Simulation summary

Ca6AlFeO2 (Fm-3m) / r²SCAN / B_0 53 GPa
Ba3In2Bi3Sb (Cm) / r²SCAN / ρ 6.643 g/cm3 / mean nearest-neighbour distance 3.196 angstrom / unit-cell edge length a 17.89 angstrom / b-axis length 4.888 angstrom / lattice parameter c 8.383 angstrom / conventional unit-cell parameter β 108.5 degrees
In2PSb (P-3m1), (10-10) slab, d_slab = 3.4 Å / HISS (remark: doubtful) / work function Φ 4.73 eV
BaSrFe2Rh2P4 (C222) / r²SCAN / calculated band-gap energy 0.00 eV
Zn5STe4 (Cm), Sb substitutional on Zn (next to 4 Te), sublattice concentration 1/25 / GGA-PBEsol / M_tot per cell 0.999 Bohr magnetons / largest local magnetic moment (spin contribution) 0.333 Bohr magnetons
Al8P7As (Pm), Cd substituting for Al (site 7 of 8), 1 in 32 / r²SCAN / unit-cell edge length a 6.758 angstrom / b-axis length 3.893 angstrom / lattice parameter c 12.94 angstrom / ⟨d⟩ from the doped site to its 4 NNs 2.532 angstrom / volume change per atom 0.633 %
Co4SnSb12 (Im-3), neutral Sb on the Co site, 34-site supercell, all Δμ = 0 relative to the elemental phases / HSE (remark: doubtful: it includes the strain energy of another functional's geometry) / formation enthalpy 2.69 eV
BaMg2Au, (001) slab, thickness ≈ 13 Å, indices referred to the ordered cell / HSE / work function Φ 3.14 eV